Simulation summary

| Compound | Case | Method | Remark | Result |
|---|---|---|---|---|
| glassy GeO$_2$ | reaction Ge-O + NH3 → Ge-NH2 + H-O of one molecule with one Ge-O bond, initial state with the molecule next to one representative site: d(Ge–O) = 1.77 Å, ∠Ge–O–Ge = 113°, attacked Ge neighbors 4 O, leaving O neighbors 2 Ge | r2SCAN+rVV10 | a learned potential made the glass; other bonds change too | Bader atomic charge Q of the attacked germanium centre 2.47 e; Bader charge on the leaving O atom -1.23 e; atoms-in-molecules (AIM) net charge of the molecule's nitrogen -1.24 e; Bader effective charge of the H atom that undergoes transfer 0.49 e |
| glassy GeSe | reaction Ge-Ge + NH3 → Ge-NH2 + H-Ge of one molecule with one Ge-Ge bond, typical 2.64 Å Ge–Ge bond, attacked Ge bonded to 2 Se and 1 Ge, leaving Ge to 2 Se and 2 Ge at angles 109°, 111°, 131° to the bond, in the product | r2SCAN+rVV10 | a learned potential made the glass; other bonds change too | Bader atomic charge Q of the attacked germanium centre 1.30 e; Bader charge on the leaving Ge atom 0.53 e; atoms-in-molecules (AIM) net charge of the molecule's nitrogen -1.36 e; Bader effective charge of the H atom that undergoes transfer -0.25 e |